Simulation summary

r2SCAN predicts that SrZr(PO₄)₂ [C2/m, no. 12] has an E above hull of 10 meV/atom, a crystal binding energy relative to isolated atoms of 6.14 eV atom⁻¹ and a density of 3.65 g/cm3.